First-principles data

ZrMo3Fe8 (P3m1)
functional: r²SCAN
plasma frequency: 2.34 eV
rms Fermi velocity: 2.17 ×10⁵ m/s
resistivity times mean free path: 21.2 ×10⁻¹⁶ Ω m²
spin polarisation of current: -29 %